Computed values

EAM (force field) run on Co4Cu5Ni in No. 10 (remark: without LO-TO splitting) finished: top zone-centre optical mode = 302 cm⁻¹
r2SCAN+SOC run on Ga4AlBAs4Sb2 in Cm finished: theoretical band-gap energy = 0.63 eV